Rb2I2Br3Cl (space group R3m, rhombohedral) by HISS (remark: doubtful: it includes the strain energy of another functional's geometry) → mixing enthalpy with respect to R-3m RbIBr2 and R-3m RbICl2 2.638 meV per atom